Crystal, Space group, Functional, Result, measured
Sr7Cu4Tc6O21, P-1, r2SCAN+U, modulus of elasticity in shear 61 GPa; modulus of elasticity 163 GPa, -
Mg2O, R-3m, DFT (r2SCAN), heat of formation -1.80 eV atom⁻¹, -
NiPd6InTe, P4/mmm, DFT (r2SCAN), calculated bandgap energy 0.00 eV, -
MoAsO4, Pna21, r2SCAN+U, heat of formation -1.67 eV atom⁻¹, -
4H-SiC, P63mc, derived from r2SCAN and from AFQMC on cohesion (with the RPA's size correction), E_coh/V (AFQMC) 0.627 eV/Å³, -
SrO2, P63/mmc, DFT (r2SCAN), magnetic moment 0.00 Bohr magnetons per atom, -
InSn2As, Pmmn, r2SCAN+rVV10, density 5.60 g/cm³; E_compound − E_competing phases 78 meV per atom; crystal binding energy relative to isolated atoms 3.26 eV atom⁻¹; density of states at the Fermi level 0.04 per eV per atom, -
FeSbO3, Pnma, r2SCAN+U, volume per atom 11.8 Å³/atom, -
Sr2Al2Se5, C2/c, DFT (r2SCAN), density 4.10 g/cm³; crystal binding energy relative to isolated atoms 4.22 eV atom⁻¹, -
Zn3CrN4, I-42m, DFT (r2SCAN), density 5.62 g/cm³; E_compound − E_competing phases 18 meV per atom; crystal binding energy relative to isolated atoms 3.64 eV atom⁻¹, -
(0 1 0) GeTe surface, Cmcm, r2SCAN+rVV10, E_vac − E_F 4.53 eV, "GeTe (R3m): work function = 4.8 eV (2e+20 carriers per cm³, p-type, from Al-Al2O3-GeTe junction, tunnelling)"
Sr3Ti4Si16N28, P-43m, DFT (r2SCAN), density 3.90 g/cm³; E_compound − E_competing phases 111 meV per atom; crystal binding energy relative to isolated atoms 5.88 eV atom⁻¹; density of states at the Fermi level 0.14 per eV per atom, -
CeScCdH7, Cm, r2SCAN+rVV10, heat of formation -0.37 eV atom⁻¹, -
BaNdCo2, R3m, DFT (r2SCAN), heat of formation 0.11 eV atom⁻¹, -
Rh3PtAl4, P4/mmm, DFT (r2SCAN), density 9.39 g/cm³; E_compound − E_competing phases 40 meV per atom; crystal binding energy relative to isolated atoms 5.66 eV atom⁻¹; density of states at the Fermi level 0.28 per eV per atom, -
CuAl2-type Mn2B, -, DFT (r2SCAN), magnetic moment 0.02 Bohr magnetons per atom, -